{"formula": "orthorhombic Ni2Al", "sg": "Cmc2_1, No. 36", "xc": "r²SCAN", "wavenumber of the lowest-lying optical phonon at the Brillouin zone centre (negative if imaginary) [cm^-1]": 79.71}
{"formula": "tetragonal Mg2TiGa", "sg": "P4/mmm, No. 123", "xc": "HSE", "wavenumber of the lowest-lying optical phonon at the Brillouin zone centre (negative if imaginary) [cm^-1]": 164.9}
{"formula": "tetragonal Ba2Mn3As2O2", "sg": "I-4m2, No. 119", "xc": "GGA-PBEsol", "wavenumber of the lowest-lying optical phonon at the Brillouin zone centre (negative if imaginary) [cm^-1]": 81.60}
{"formula": "ZrTe2", "sg": "R-3m", "case": "+1.2% uniaxial strain along [11-20]", "xc": "rVV10", "wavenumber of the lowest-lying optical phonon at the Brillouin zone centre (negative if imaginary) [cm^-1]": 93.04}
{"formula": "cubic ZrAgZn2", "sg": "Fm-3m, No. 225", "xc": "PBEsol+SOC", "wavenumber of the lowest-lying optical phonon at the Brillouin zone centre (negative if imaginary) [cm^-1]": 128.2}
{"formula": "Li6SbO5I", "sg": "F-43m", "xc": "r2SCAN+D3(BJ)-ATM", "wavenumber of the lowest-lying optical phonon at the Brillouin zone centre (negative if imaginary) [cm^-1]": 88.22, "average ε_∞": 3.341, "n_avg (long-wavelength limit, mean over directions)": 1.828, "refractive index difference n_e − n_o": 0.000}
{"formula": "bixbyite gallia", "lab value": "Ga2O3 (β, C2/m): electronic permittivity = 3.6, refractive index = 1.95 (at 589 nm)", "xc": "GGA-PBEsol", "wavenumber of the lowest-lying optical phonon at the Brillouin zone centre (negative if imaginary) [cm^-1]": 139.3, "average ε_∞": 4.325, "n_avg (long-wavelength limit, mean over directions)": 2.080, "refractive index difference n_e − n_o": 0.000}
{"formula": "tetragonal AgSnSeF", "sg": "P4/nmm, No. 129", "xc": "SevenNet-0 (machine-learned potential)", "wavenumber of the lowest-lying optical phonon at the Brillouin zone centre (negative if imaginary) [cm^-1]": -64.97}
{"formula": "tetragonal LaHfIr2", "sg": "P4/mmm, No. 123", "xc": "SG4", "wavenumber of the lowest-lying optical phonon at the Brillouin zone centre (negative if imaginary) [cm^-1]": 73.74}
{"formula": "Au3Cu", "sg": "Pm-3m", "case": "+1% biaxial strain in the (110) plane", "xc": "HSE", "wavenumber of the lowest-lying optical phonon at the Brillouin zone centre (negative if imaginary) [cm^-1]": 80.30}
{"formula": "SrHgSi", "sg": "P63/mmc", "xc": "PET-OMat-S (machine-learned potential)", "wavenumber of the lowest-lying optical phonon at the Brillouin zone centre (negative if imaginary) [cm^-1]": -25.74}
{"formula": "cubic Pd3In", "sg": "Pm-3m, No. 221", "case": "+0.8% uniaxial strain along [110]", "xc": "SevenNet-0 (machine-learned potential)", "wavenumber of the lowest-lying optical phonon at the Brillouin zone centre (negative if imaginary) [cm^-1]": 99.55}
{"formula": "rhombohedral BaRh2Sn", "sg": "R-3m, No. 166", "case": "+1.5% uniaxial strain along [0001], other dimensions held", "xc": "PET-OMAD-S (machine-learned potential)", "wavenumber of the lowest-lying optical phonon at the Brillouin zone centre (negative if imaginary) [cm^-1]": 61.98}
{"formula": "hexagonal perovskite barium nickel trioxide", "case": "-1% uniaxial strain along [0001]", "xc": "r²SCAN", "wavenumber of the lowest-lying optical phonon at the Brillouin zone centre (negative if imaginary) [cm^-1]": 43.16}
{"formula": "orthorhombic Ag2CdPbS2Se2", "sg": "Fmm2, No. 42", "case": "+1.2% shear strain between [100] and [010]", "xc": "r²SCAN", "wavenumber of the lowest-lying optical phonon at the Brillouin zone centre (negative if imaginary) [cm^-1]": 26.42}
{"formula": "SrAgIn2Ge", "sg": "I4mm", "xc": "r²SCAN", "wavenumber of the lowest-lying optical phonon at the Brillouin zone centre (negative if imaginary) [cm^-1]": 63.92}